Simulation summary

## non-crystalline Si3N4 with 4.3 surface NH2 and 4.3 surface NH per square nanometer, reaction N-H* + PCl3 → N-PCl2* + HCl, 1.16 nm² cell, gas at 10 Pa
transition-state theory on ωB97M-V//r²SCAN+rVV10 results
remark: not checked against measurements; its edge-sharing tetrahedra may be unusually reactive; one patch of a glass that a learned potential made; the adsorbed by-product has given its proton to another atom; the slab has a lower form
activation energy from the local Arrhenius slope for gaseous product desorption at 250 °C: 1.10 eV
lg(k_des/s⁻¹) for gaseous product desorption, T = 250 °C: 5.7

## amorphous SiO2 with 4.1 OH per nm², reaction O-H* + TiI4 → O-TiI3* + HI, 1.45 nm² cell, gas at 10 Pa
transition-state theory on rev-vdW-DF2//r²SCAN+rVV10 results
remark: not checked against measurements; one patch of a glass that a learned potential made; the slab has a lower form
activation energy from the local Arrhenius slope for gaseous product desorption at 250 °C: 0.13 eV
lg(k_des/s⁻¹) for gaseous product desorption, T = 250 °C: 13.0

## Cu2O(100) with 5.6 bridging OH per nm² (a model of copper's native oxide), reaction C5H7O2* + H2O → Hacac + OH* at a full inhibitor layer of acetylacetone (enol) (bound by Hacac + OH* → C5H7O2* + H2O; 2.8 per nm²), 1.43 nm² cell, gas at 10 Pa
transition-state theory on r²SCAN+rVV10 results
remark: this method missed its lab check on layers' densities and losses
activation energy from the local Arrhenius slope for gaseous product desorption at 250 °C: 0.64 eV
log10(ν_des / s⁻¹) of the gaseous product at 250 °C: 17.2
lg(k_des/s⁻¹) for gaseous product desorption, T = 250 °C: 11.0

## non-crystalline Al2O3 with 7.2 surface OH groups per square nanometer, reaction C11H19O2* + H* → Hthd at a full inhibitor layer of 2,2,6,6-tetramethyl-3,5-heptanedione (enol) (bound by Hthd + OH* → C11H19O2* + H2O; 1.8 per nm²), 1.11 nm² cell
transition-state theory on rev-vdW-DF2//r²SCAN+rVV10 results
remark: r2SCAN+rVV10 missed its lab check on layers' densities and losses; one patch of a glass that a learned potential made; the slab has a lower form
activation energy from the local Arrhenius slope for gaseous product desorption at 250 °C: 1.23 eV
lg(k_des/s⁻¹) for gaseous product desorption, T = 250 °C: 6.6

## amorphous MoO3 with 4.1 OH/nm² (model of the native oxide on Mo), reaction O-H* + Hf(NMe2)4 → O-Hf(NMe2)3* + HNMe2 (Hf(NMe2)4 = tetrakis(dimethylamido)hafnium) at a full inhibitor layer of acetic acid (bound by AcOH + OH* → C2H3O2* + H2O; 4.1 per nm²), less one molecule per cell,, 1.46 nm² cell, gas at 10 Pa
transition-state theory on optB88-vdW//r²SCAN+rVV10 results
remark: not checked against measurements; a structure isn't fully relaxed; its electronic state is in doubt; one patch of a glass that a learned potential made; the reference layer relaxed to a lower form; with estimated vibrations
activation energy from the local Arrhenius slope for gaseous product desorption at 250 °C: 0.62 eV
lg(k_des/s⁻¹) for gaseous product desorption, T = 250 °C: 12.8

## bare copper(111), reaction [C2H5O]* + HfCp(NMe2)3 → NMe2* + [C2H5O]Hf(C5H5)(NMe2)2 (HfCp(NMe2)3 = (cyclopentadienyl)tris(dimethylamido)hafnium) at a full inhibitor layer of ethanol (bound by EtOH → C2H5O* + ½ H2; 4.7 per nm²), less one molecule per cell,, 1.48 nm² cell, gas at 10 Pa
transition-state theory on r²SCAN+rVV10 results
remark: not checked against measurements; with estimated vibrations
activation energy from the local Arrhenius slope for gaseous product desorption at 250 °C: 0.93 eV
log10(ν_des / s⁻¹) of the gaseous product at 250 °C: 18.5
lg(k_des/s⁻¹) for gaseous product desorption, T = 250 °C: 9.6

## non-crystalline HfO2 with 6.7 surface OH groups per square nanometer, reaction OH* + EtSH → SEt* + H2O (EtSH = ethanethiol), 1.19 nm² cell, gas at 10 Pa
transition-state theory on optB88-vdW//r²SCAN+rVV10 results
remark: not checked against measurements; one patch of a glass that a learned potential made
activation energy from the local Arrhenius slope for gaseous product desorption at 250 °C: 0.80 eV
lg(k_des/s⁻¹) for gaseous product desorption, T = 250 °C: 8.6

## hydroxylated monoclinic ZrO2(-111) facet bearing 4.5 bridging OH groups per square nanometer, reaction O-H* + Zr(NMe2)4 → O-Zr(NMe2)3* + HNMe2 (Zr(NMe2)4 = tetrakis(dimethylamido)zirconium) at a full inhibitor layer of (dimethylamino)trimethylsilane (bound by SiMe3(NMe2) + H* → SiC3H9* + C2H7N; 3.0 per nm²), less one molecule per cell,, 1.33 nm² cell, gas at 10 Pa
transition-state theory on ωB97M-V//r²SCAN+rVV10 results
remark: not checked against measurements; with estimated vibrations
activation energy from the local Arrhenius slope for gaseous product desorption at 250 °C: 0.74 eV
lg(k_des/s⁻¹) for gaseous product desorption, T = 250 °C: 11.7